Computed values

formula, symmetry, system, functional, remark, result
t-Hf0.5Zr0.5O2 (P42/nmc), -, "Hf16Zr16O64 SQS supercell, one configuration, matched to the polar phase's (011) plane at -2% biaxial strain, own lowest-energy orientation", DFT-r2SCAN, the same calculation in r2SCAN+rVV10 missed its lab check; the tetragonal cell has distorted in this method, energy referenced to the polar Pca21 film 18.4 meV per formula unit
zirconium silicate (ZrSiO4), I4_1/amd, "F–vacancy complex (FO–VSi), q = 0, S = 1/2, approximate Cs symmetry", r²SCAN on HSE06 geometries, -, total spin-up minus spin-down population of the F atoms 0.00 electrons; total spin-up minus spin-down population of the O atoms 1.02 electrons; total spin-up minus spin-down population of the Si atoms 0.00 electrons; total spin-up minus spin-down population of the Zr atoms -0.02 electrons
"freestanding (010)-oriented ZrO2 thin film 6 cation layers thick, cut from the ferroelectric orthorhombic Pca2_1 phase", -, "polar axis ∥ c, uncapped, 2×1 cell, Zr-site Sr doping in the first subsurface cation plane, 1 Sr and 1 O vacancy per 54 Å²", LDA on r²SCAN+rVV10 geometries, not checked against measurements, "E_sol (from rock-salt SrO, releasing m-ZrO2) 0.049 eV per Sr; doping-induced shift of the dopant-side vacuum level relative to the far-side vacuum level -0.74 eV"
2H-MoTe2, P63/mmc, Br on Te's site, r²SCAN+rVV10 with HSE06 band edges, this method missed its lab check, (+1/0) thermodynamic transition level above the valence band edge 1.00 eV; (+1/0) thermodynamic transition level below the conduction band edge 0.18 eV